PET-OMAD-S (machine-learned potential) gives ordered CdS0.2Te0.8 in #119 a compression modulus of 43 GPa. PBEsol gives ordered TaAs1.25P0.75 in #1 a compression modulus of 158 GPa. PET-OMat-S+D3(BJ) (machine-learned potential) predicts that HfSnSSe3 in #156 has a compression modulus of 38 GPa. PBEsol predicts that AlMo2Ru in #40 has a compression modulus of 245 GPa. PBEsol gives NaSrAs in F-43m a compression modulus of 31 GPa. SevenNet-0+D3(BJ) (machine-learned potential) predicts that LaAsO3 in #160 has a compression modulus of 47 GPa. PBEsol predicts that ZnCuPd in #107 has a compression modulus of 162 GPa. PBEsol gives Sc3TiCu4 in P4/mmm a compression modulus of 107 GPa. PBEsol predicts that Zn3HgSe3Te in #160 has a compression modulus of 56 GPa. HSE06 gives InRh2Ru in #225 (remark: doubtful: the cell is unstable against strain in DFT) a compression modulus of 184 GPa. r2SCAN predicts that tetragonal LaSeF has a compression modulus of 90 GPa. PBEsol gives ZnTi4C2Sb in #187 a compression modulus of 138 GPa.